| compound | case | theory | remark | Seebeck coefficient α for a doping density of 1e+18/cm³ at 300 K [μV K⁻¹] | Seebeck coefficient α for a doping density of 1e+19/cm³ at 300 K [μV K⁻¹] | Seebeck coefficient α for a doping density of 1e+20/cm³ at 300 K [μV K⁻¹] | Seebeck coefficient α for a doping density of 1e+21/cm³ at 300 K [μV K⁻¹] |
|---|---|---|---|---|---|---|---|
| pyrite-type palladium dinitride | hole-type charge carriers | r2SCAN + spin-orbit coupling | The undoped crystal's own electrons and holes change the coefficient by 10 μV/K or more up to 10²⁰ per cm³ at 300 K, up to 10²¹ at 600 K and up to 10²¹ at 900 K, and the second set's often at heavier doping and lower temperature too. Those values hang on the gap, and on giving electrons and holes the same relaxation time. r2SCAN usually makes a gap too narrow. HSE06 gives these bands a gap of 0.16 eV | 14 | 31 | 126 | 75 |